Crystal  Space group  System  Theory  Remark  Net magnetic moment [μB per atom]
RuTi2O6  P312  -1.5% biaxial strain in the (0001) plane  DFT (r2SCAN)  -  0.22
CuGeF6  R-3  same cell size and shape as CuSiF6  WC  -  0.12
FePdMn2N  P4/mmm  -  PBEsol+SOC  -  1.58
Nb2MnTe4  C2/m  parallel (FM) spin order  DFT (r2SCAN)  -  0.65
HgMn6Se7  I-4m2  -  DFT (PBEsol)  -  2.10
half-Heusler NdNiBi  -  -  PBEsol+SOC  -  1.00
FeCo3Ni3  I4mm  -  DFT-LDA  -  1.25
Fe4Co3Ni  I4/mmm  -  SOGGA11  -  2.04
DyTi2InGa3  Fmm2  +3.6% shear deformation between [001] and [010]  DFT (PBEsol)  doubtful: the cells may be in different spin or electronic states, so their differences needn't come from the stated change  0.66
CsKReBr6  F-43m  -  hybrid DFT (HSE06)  not the ground state  0.33
Fe2Co  Cmcm  -  DFT-LDA  -  2.13
Fe5CoNi2  I4/mmm  +2% (001) biaxial strain  r2SCAN-L  -  2.02
TiIrCoPt  F-43m  -  hybrid DFT (HSE06)  doubtful  0.42
MgTiFe4  F-43m  -  SCAN+rVV10  doubtful  1.09
Ni3Cu  Pmm2  -  HSEsol  -  0.53
CeNiSi  P63/mmc  same cell size and shape as CeNiGe  DFT (PBEsol)  -  0.00
Hf2VRu  P4/mmm  -  rSCAN  not the ground state  0.70
MgMnF6  Fm-3m  parallel (FM) spin order  DFT (r2SCAN)  -  0.38
ScCuF6  R-3m  -  DFT (PBEsol)  -  0.25
NbCo2Pb  Fm-3m  -  DFT (PBEsol)  -  0.40
GdH3  P63/mmc  -1% biaxial strain in the (0001) plane  hybrid DFT (HSE06)  -  1.75
Co2Ag2Ni  I4mm  -  DFT (r2SCAN)  doubtful: it relaxed to a cell whose proportions differ from the given one's by over 8%  0.89
Cd3Y4Fe2  P2/m  opposite spins on successive (010) layers  hybrid DFT (HSE06)  -  0.00
NiTi  P31m  at 8 gigapascals  DFT (r2SCAN)  -  0.19